Within DFT (r2SCAN), Ba2AgAu6Ga [R-3m] is found to have a formation enthalpy of -0.51 eV/atom.

The 121Sb Mössbauer spectrum of Ca6Ga2Sb [Immm] was studied in DFT (r2SCAN), where its mean isomer shift δ with respect to InSb equals 0.68 mm/s.

AlIrPa [P6̄2m] was studied in DFT (r2SCAN), where its Vzz at the Al nucleus equals -1.35 ×10²¹ V/m², its quadrupole asymmetry parameter for aluminum equals 0.38, its modulus of the aluminum nuclear quadrupole coupling e²Qq/h equals 4.79 MHz and its highest Al NQR frequency equals 1.40 MHz.

Within r2SCAN+rVV10, CuYSrTeS₂ [Cmcm] is found to have a bandgap pressure coefficient αP of 15.1 meV/GPa, a theoretical dE_g/d ln V of -0.67 eV, a theoretical volume deformation potential of the minimum direct band gap of -0.70 eV and a B of 44.3 GPa.

Within DFT (r2SCAN), Zn₃Mg₂Ge [R3̄m] is found to have a partial DOS of Zn 3d states at EF per eV and Zn atom of 0.008, a partial DOS of Ge 4s states at EF per eV and Ge atom of 0.039 and a partial DOS of Ge 4p states at EF per eV and Ge atom of 0.38.

Within r2SCAN+rVV10, ReCsH₂Cl₈ [P1̄] is found to have a largest sphere-integrated spin magnetisation of 1.18 μ_B.

InPtCe [P6̄2m] was studied in DFT (r2SCAN), where its unsigned on-site spin magnetic moment (Ce, w/ SOC) equals 0.85 μ_B and its net spin magnetic moment including spin–orbit interaction equals 0.92 μB per formula unit.

Within DFT (r2SCAN), Sn₃Au₂Ba₃ [Cmcm] is found to have a volume of 33.7 Å³ per atom.